Compound	Space group	Case	Method	Result
hexagonal YGaO3	P6_3cm, #185	-	hybrid DFT (HSE06)	calculated VBM–CBM gap 4.7 eV
Mg3HgTe4(102)	I-42m, #121	slab: large	the study of adsorption in HSE06 (starting from r²SCAN+rVV10's structures)	CO adsorption energy (HSE06) -0.36 eV